First-principles data

With PBEsol ΔSCF on r2SCAN+rVV10 geometries, we obtain for a C atom (bonded to H, 2 C and Co, and to Ru of the surface) of intact adsorbed CoCp2 on Ru(0001), with a quarter layer of O in hcp hollows (2×2) (coverage 0.99 per nm²) (remark: its lab check passed, but had no case like this) a C 1s core-electron binding energy (CEBE) from E_F on a scale anchored to one measured line of 285.02 eV. With PBEsol ΔSCF on r2SCAN+rVV10 geometries, we obtain for a surface C atom (bonded to 3 H, and to B of the adsorbate; 1.2 Å above the adsorbate-free surface's top heavy atom) beside reacted BCl3 (split into CH3BCl2 (with CH3 from the slab, with no bond to the surface) and Cl (on Si)) on amorphous SiO2 with a surface Si-CH3 density of 4.1 nm⁻² (θ = 0.69 nm⁻²) (remark: its lab check passed, but had no case like this; one small patch, and a learned potential made the glass; other products may be lower) a BE(C 1s) relative to E_vac of the surface prior to adsorption (single-line experimental calibration) of 289.44 eV. With HSE06 ΔSCF on r2SCAN+rVV10 geometries, we obtain for a C atom (bonded to 3 C and Ru; one of 2 alike) of intact adsorbed Ru(EtCp)2 on bare monoclinic ZrO2(-111) (coverage 0.75 per nm²) (remark: its lab check passed, but had no case like this) a BE(C 1s) relative to E_vac of the surface prior to adsorption (single-line experimental calibration) of 290.21 eV. Calculations on a C atom (bonded to 2 H, C and Ga, and to Hf of the surface) of intact adsorbed GaEt3 on OH-terminated m-HfO2(-111) (terminal OH: 2.3 nm⁻², bridging OH: 2.3 nm⁻²) (θ = 0.76 nm⁻²) with PBEsol ΔSCF on r2SCAN+rVV10 geometries (remark: its lab check passed, but had no case like this) yield a BE(C 1s) relative to E_vac of the surface prior to adsorption (single-line experimental calibration) of 288.37 eV.